DFT results

Compound & Space group & Functional & Result \\
\hline
orthorhombic Hf₂ZrNi₂AuZn₃ & No. 38 & DFT-r2SCAN & mean Bader basin volume (Hf) 14.3 Å³; mean Bader basin volume (Zr) 14.2 Å³; mean Bader basin volume (Ni) 17.7 Å³; mean Bader basin volume (Au) 22.0 Å³; mean Bader basin volume (Zn) 14.9 Å³ \\
orthorhombic Bi₂HfF₁₁ & No. 72 & DFT-r2SCAN & mean Bader basin volume (Bi) 15.5 Å³; mean Bader basin volume (Hf) 9.4 Å³; mean Bader basin volume (F) 14.7 Å³ \\
monoclinic Ba₁₆Pt₃Ag₅ & No. 8 & DFT-r2SCAN & mean Bader basin volume (Ba) 48.6 Å³; mean Bader basin volume (Pt) 46.8 Å³; mean Bader basin volume (Ag) 54.1 Å³ \\
triclinic C₉H₂₁Cl₂N₃OPt & No. 2 & r²SCAN+rVV10 & mean Bader basin volume (N) 10.9 Å³; mean Bader basin volume (H) 5.9 Å³; mean Bader basin volume (Pt) 20.2 Å³; mean Bader basin volume (C) 7.9 Å³; mean Bader basin volume (O) 18.1 Å³; mean Bader basin volume (Cl) 31.1 Å³ \\
monoclinic V₃MoSe₈ & No. 6 & r²SCAN+rVV10 & mean Bader basin volume (V) 9.9 Å³; mean Bader basin volume (Mo) 14.0 Å³; mean Bader basin volume (Se) 25.2 Å³ \\
Zr2Co2Pt & P4/mbm & DFT-r2SCAN & mean Bader basin volume (Zr) 13.2 Å³; mean Bader basin volume (Co) 14.9 Å³; mean Bader basin volume (Pt) 23.1 Å³ \\
MgZn7O8 & P3m1 & DFT-r2SCAN & mean Bader basin volume (Mg) 5.0 Å³; mean Bader basin volume (Zn) 10.6 Å³; mean Bader basin volume (O) 13.7 Å³ \\
Y12In3Al & P4/mmm & DFT-r2SCAN & mean Bader basin volume (Y) 23.7 Å³; mean Bader basin volume (In) 44.2 Å³; mean Bader basin volume (Al) 41.5 Å³ \\
Pd17Se15 & Pm-3m & DFT-r2SCAN & mean Bader basin volume (Pd) 18.2 Å³; mean Bader basin volume (Se) 20.2 Å³ \\
trigonal ordered CaI₀.₅Br₁.₅ & No. 164 & r²SCAN+rVV10 & mean Bader basin volume (Ca) 13.9 Å³; mean Bader basin volume (I) 51.7 Å³; mean Bader basin volume (Br) 42.0 Å³ \\
tetragonal Ba₈AgAu₅ & No. 82 & DFT-r2SCAN & mean Bader basin volume (Ba) 31.7 Å³; mean Bader basin volume (Ag) 44.1 Å³; mean Bader basin volume (Au) 44.7 Å³ \\
ZrRh2IrB & P4/mmm & DFT-r2SCAN & mean Bader basin volume (Zr) 12.7 Å³; mean Bader basin volume (Rh) 16.4 Å³; mean Bader basin volume (Ir) 18.9 Å³; mean Bader basin volume (B) 5.8 Å³ \\